optB88-vdW run on Al1 As2 Ga2 In1 N2 (Pm) (remark: doubtful: it includes the strain energy of another functional's geometry) finished: energy of mixing from GaAlNAs and GaInNAs in the Pmn21 structure = 8.528 meV/atom